DFT results

Within r2SCAN+rVV10, YPt3Ge [P4mm] is found to have a B_0 of 136 GPa.
CaGaGeH [P3m1] was studied in r2SCAN+rVV10, where its B_0 equals 59 GPa.
DyFe₂Si₂ [I4/mmm] was studied in DFT-r2SCAN, where its B_0 equals 132 GPa.
Within DFT-r2SCAN, GaZr3N2 [P63/mmc] is found to have a B_0 of 181 GPa.
Within DFT-r2SCAN, Y₂Mo₃Si₄ [P2₁/c] is found to have a B_0 of 164 GPa.
Within DFT-r2SCAN, Pd₅Ge₂ [C2/c] is found to have a B_0 of 144 GPa.
Within DFT-r2SCAN, Ga₂GeO₅ [Pnnm] is found to have a B_0 of 132 GPa.
Within DFT-r2SCAN, GdV₂O₄ [Pnma] is found to have a B_0 of 191 GPa.